Calculated properties

When VGeP (P4/nmm) is calculated with HISS, the softest optical mode frequency at q = 0 (negative if unstable) is 136.8 cm^-1.
When BaPdSiGe₂ (I4mm) (+3% (100) biaxial strain, out-of-plane dimension fixed) is calculated with GGA-PBEsol, the softest optical mode frequency at q = 0 (negative if unstable) is 95.81 cm^-1.
When HfSn3S4Se4 (P3m1) is calculated with r2SCAN+D3(BJ), the softest optical mode frequency at q = 0 (negative if unstable) is 56.81 cm^-1.
When Mo₂N (P6₃/mmc) is calculated with HSEsol, the softest optical mode frequency at q = 0 (negative if unstable) is -41.37 cm^-1.
When Ba₂AuP (Fm-3m) (+1.5% equibiaxial strain in (111)) is calculated with r²SCAN, the softest optical mode frequency at q = 0 (negative if unstable) is 58.33 cm^-1, the ε_∞ (isotropic average) is 14.50 and the n_∞ (orientational average) is 3.808.
We ran GGA-PBEsol on Au2PdSn (R3m) and found that its softest optical mode frequency at q = 0 (negative if unstable) is 73.47 cm^-1.
We ran GGA-PBEsol on Y₄AgAl₃ (I4/mmm) and found that its softest optical mode frequency at q = 0 (negative if unstable) is 49.88 cm^-1.
When ZrPd₂Au (I4/mmm) (P = 10 GPa) is calculated with r²SCAN, the softest optical mode frequency at q = 0 (negative if unstable) is 133.7 cm^-1.
When MgWRh₂ (P4/mmm) is calculated with PET-OMat-S (machine-learned potential), the softest optical mode frequency at q = 0 (negative if unstable) is 133.5 cm^-1.
We ran GGA-PBEsol on RhNi₂Al₃ (P-3m1) and found that its softest optical mode frequency at q = 0 (negative if unstable) is 140.3 cm^-1, its phonon resistivity ρ_ph perpendicular to c at T = 300 K is 10.65 μΩ·cm, its phonon contribution to the c-axis resistivity at 300 K is 10.14 μΩ·cm, its λ is 0.414 and its conduction-electron mean free path at 300 K is 12.03 nm.
When BaLa2TiO6 (C2/m) is calculated with MACE-MPA-0+D3(BJ) (machine-learned potential), the softest optical mode frequency at q = 0 (negative if unstable) is -81.02 cm^-1.
When Cd₂HgSnS₄ (Pmm2) (constrained to the Cd₂HgZnS₄ lattice) is calculated with GGA-PBEsol, the softest optical mode frequency at q = 0 (negative if unstable) is -72.32 cm^-1.
When PbBrI (R-3m) (-1% equibiaxial strain in (0001)) is calculated with PET-OMAD-S+D3(BJ) (machine-learned potential), the softest optical mode frequency at q = 0 (negative if unstable) is 19.27 cm^-1.
We ran GGA-PBEsol on NbPd₂Sn (Fm-3m) and found that its softest optical mode frequency at q = 0 (negative if unstable) is 102.7 cm^-1.
When Sr₂Pt₃Ge (R-3m) is calculated with GGA-PBEsol, the softest optical mode frequency at q = 0 (negative if unstable) is 79.37 cm^-1.
We ran GGA-PBEsol on NbMoRh₂Al₄ (P-4m2) and found that its softest optical mode frequency at q = 0 (negative if unstable) is 97.16 cm^-1.